DFT results

hydroxylated monoclinic HfO2(-111), with 2.3 terminal OH and 2.3 bridging OH per nm², O atom (bonded to H and C; donating an H bond to O) of intact adsorbed HCOOH, coverage 0.76 per nm² / HSE06 ΔSCF on r²SCAN+rVV10 geometries (remark: not checked against measurements; at best metastable, as a reacted form is lower) / core-level O 1s binding-energy shift (relative to O bonded to H and C in gaseous HCOOH) -1.71 eV
the gas-phase reaction TiI(OMe)3 → Ti(OMe)3 + I / ωB97M(2)//PBE0-D3(BJ) / bond dissociation enthalpy at 298 K 284.8 kJ/mol
bare Cu(111) slab, reaction HfI4 → HfI3* + I* at a full inhibitor layer of acetic acid (bound by AcOH → C2H3O2* + ½ H2; 6.7 per nm²), 1.48 nm² cell / optB88-vdW//r²SCAN+rVV10 (remark: not checked against measurements; a higher saddle may lie on the way; from a constrained structure, not a true saddle; the inhibitors move aside, over an unknown barrier; the top may be a constrained point on the way into the layer) / transition-state energy (relative to the separated reactants) 0.15 eV / shift of the transition-state energy by the inhibitor (inhibited less uninhibited surface, each at its best site) 2.11 eV
wurtzite-structure ZnO containing 16.7 at.% sodium and 16.7 at.% aluminum relative to total cations, stress-free, one quasi-random Zn32Na8Al8O48 cell / r²SCAN+rVV10 (remark: not checked against measurements) / longitudinal sound speed along c at open circuit 6.20 km/s
gas-phase oxidative addition Rh(MeCp) + SiH2Cl2 → RhH(SiHCl2)(MeCp) / ωB97X-D3(BJ) / Hirshfeld charge on the Rh in the product 0.18 e
hydrogenated amorphous carbon (a-C:H) with 36% H (modelled as C96H54), one CO2 molecule / rev-vdW-DF2 on r²SCAN+rVV10 geometries (remark: not checked against measurements; the glass is a bond-switching model; for the intact gas, which may also react with the glass) / barrier to permeation (highest point of the easiest path through the glass, relative to the free gas, median over 5 cells) 1.96 eV / barrier to diffusion (highest point of the easiest path through the glass, relative to the lowest site, median over 5 cells) 1.96 eV
a free-standing (001) film of 10 cation layers cut from α-PbO2-type (Pbcn) GeO2, indexed on a 4.3 × 5.3 × 4.8 Å cell, bare / r²SCAN+rVV10 (remark: this method missed its lab check) / change from the bulk in the spacing between cation layers 1 and 2 (counted from the surface, mean of both faces) 2.0 % / change from the bulk in the spacing between cation layers 2 and 3 (counted from the surface, mean of both faces) 0.6 % / change from the bulk in the spacing between cation layers 3 and 4 (counted from the surface, mean of both faces) -0.1 % / change from the bulk in the spacing between cation layers 4 and 5 (counted from the surface, mean of both faces) 0.0 % / change from the bulk in the spacing between cation layers 5 and 6 (counted from the surface, mean of both faces) -0.1 %
clean (001)-oriented C54 TiSi₂ surface, C atom (in C2H6NSn; bonded to 3 H and N) of reacted Sn(NMe2)4 (split into C2H6NSn (on Si and Ti), 2 × C2H6N (on Ti) and C2H6N (on Si)), coverage 0.64 per nm² / PBEsol ΔSCF on r²SCAN+rVV10 geometries (remark: not checked against measurements; the thin slab distorts; the surface is metastable, as it has a lower form; other products may be lower; the hole is probably overscreened in this small cell; a charge-transfer final state, so the main line may lie higher) / core-level C 1s binding-energy shift (relative to C bonded to 3 H and N in gaseous Sn(NMe2)4, after adding the adsorbate-free surface's work function) -1.12 eV